Crystal & Space group & System & Method & Remark & Result \\
\hline
Ti2CoPd & P4/mmm & (110) surface, 4.0 Å film & DFT-PBEsol & - & density of states within about 0.2 eV of the Fermi level 1.232 states/eV per atom; spin polarisation near the Fermi level 0.00 %; largest spin moment on one atom 0.053 μB \\
TaS$_{2}$H & R3m & point defect Va$_{\mathrm{S}}^{0}$ (site 2 of 2), calculated in a cell of 28 atoms & DD-r2SCANH & - & theoretical widest gap near the Fermi level 1.246 eV; theoretical gap between filled and empty levels 1.246 eV \\
BaRhPtIn$_{2}$ & P4/nmm & (100) surface, 7.0 Å slab & DFT-PBEsol & - & work function 3.7 eV \\
ordered ZnS$_{0.6}$Se$_{0.4}$ & Immm & - & hybrid DFT (HSE06) & - & theoretical band gap 0.0 eV \\
Zr$_{3}$MoSi$_{2}$ & Pmc2$_{1}$ & point defect Cr$_{\mathrm{Mo}}$, 1/4 substitution & DFT-PBEsol & - & lattice constant a 3.450 Å; lattice constant b 9.024 Å; lattice constant c 6.900 Å; mean distance from the doped site to its 4 nearest neighbours 2.623 Å; change in volume per atom -0.324 % \\
Ta$_{4}$WMn$_{5}$ & P4/mmm & - & DFT (r2SCAN) & - & lattice constant a 3.031 Å; lattice constant c 15.16 Å; density 14.09 g/cm³; mean distance to the nearest neighbour 2.612 Å; shortest distance between two atoms 2.592 Å \\
Ca$_{3}$Au$_{2}$AgIn$_{3}$ & P$\bar{6}$2m & (10$\bar{1}$0) surface, 20.5 Å slab & DFT-PBEsol & - & work function 3.2 eV \\
YScSb$_{2}$ & P$\bar{3}$m1 & point defect Sb$_{\mathrm{i}}^{0}$, calculated in a cell of 36 atoms & HSEsol & - & density of states within about 0.4 eV of the Fermi level 0.194 states/eV per atom \\
TiNbMo & P3m1 & - & DFT-PBEsol & - & bulk modulus 185 GPa \\
Ti$_{5}$In$_{3}$ & Cmmm & point defect Sn$_{\mathrm{In}}$ (next to 4 In and 8 Ti), 1/12 substitution & WC & doubtful: it includes the strain energy of another functional's geometry & substitution energy -0.3 eV \\
In$_{5}$N$_{2}$P$_{2}$Sb & I$\bar{4}$m2 & - & PET-OMAD-S (machine-learned potential) & without LO-TO splitting & top optical phonon 426 cm-1 \\
ordered Cd$_{0.5}$Hg$_{0.5}$S$_{0.5}$Te$_{0.5}$ & P3m1 & point defect Va$_{\mathrm{Hg}}^{0}$ (site 1 of 3), calculated in a cell of 36 atoms & PBEsol+D3(BJ) & - & net spin moment of the cell 0.007 μB; largest spin moment on one atom 0.001 μB \\
As$_{2}$S$_{2}$Se & - & point defect Zn$_{\mathrm{As}}$ (site 2 of 2) in a sheet, 1/8 substitution & HISS & - & electron affinity 5.5 eV \\
Sc5Ag4In & P4/mmm & (110) surface, 9.6 Å film & DFT (r2SCAN) & - & theoretical band gap 0.0 eV \\
HfCoSi & Pnma & (001) surface, 3.5 Å slab & hybrid DFT (HSE06) & doubtful: it includes the strain energy of another functional's geometry & surface energy 2.6 J/m2 \\
Ti$_{3}$WRu$_{2}$ & P4/mmm & (110) surface, 8.7 Å slab & MS0 & - & density of states within about 0.2 eV of the Fermi level 0.984 states/eV per atom \\
TiRu & - & (110) film, about 9 Å thick & WC & - & density of states within about 0.2 eV of the Fermi level 0.702 states/eV per atom \\
Ni2GeO4 & Fd-3m & Ta substituting for Ni, 1 in 8 & DD-RSH-CAM & doubtful: the moment doesn't fit the electron count, so bands are partly filled on this k-mesh & theoretical widest gap near the Fermi level 0.434 eV; theoretical gap between filled and empty levels 0.000 eV; net spin moment of the cell 12.5 μB; largest spin moment on one atom 1.841 μB \\
TaIrSi & Pnma & (110) surface, 4.9 Å slab & v2-sregTM & - & work function 4.6 eV \\
La5NS4 & I4/mmm & (110) surface, 5.7 Å film & hybrid DFT (HSE06) & doubtful: it includes the strain energy of another functional's geometry & surface energy 0.5 J/m2 \\
Cu$_{2}$C$_{3}$S$_{3}$ & P$\bar{1}$ & - & DFT (r2SCAN) & - & lattice constant a 3.885 Å; lattice constant b 8.232 Å; lattice constant c 8.319 Å \\
Ti$_{5}$Mo & P$\bar{1}$ & point defect Va$_{\mathrm{Ti}}^{0}$ (13-fold site), in the molybdenum-rich limit, using a cell of 36 atoms & hybrid DFT (HSE06) & doubtful: it includes the strain energy of another functional's geometry & defect formation energy 2.8 eV \\
Cs$_{2}$IrClBr$_{5}$ & I4mm & (100) surface, 3.7 Å slab & DFT (LDA) & - & work function 5.8 eV \\
chalcopyrite ZnGeP2 & I-42d & Cu substituting for Ge, 1 in 8 & PBEsol+DMFT & - & largest lasting moment of a d shell in the paramagnet 0.009 μB; largest instantaneous moment of a d shell 0.330 μB \\